the near-interface V_Ga-2H complex at Al2SiO5 on GaN(0001) (3.5 Å inside GaN from interface 1, Al2SiO5/GaN on the (0001) Ga face) was studied in HISS (remark: one site in one model; the defect moves or rebonds away from this site; includes a wider rearrangement of the stack; not checked against measurements), where its E_bind (positive = bound) referenced to 2 H atoms in vacuum, EF = (E_VBM + E_CBM)/2 of GaN equals 9.11 eV.
Within HISS, an O vacancy decorated with 2 H atoms in the interfacial region of SiO2 on GaN(1-100) (at a depth of 0.7 Å in amorphous SiO2 from interface 1) (remark: one site in one model; not checked against measurements) is found to have an energy released on binding 2 free H atoms at constant charge +1 of 4.89 eV, an energy released on binding 2 free H atoms at constant charge 0 of 4.52 eV and a binding energy relative to 2 free H atoms (positive if bound), Fermi level at the CBM of GaN of 4.52 eV.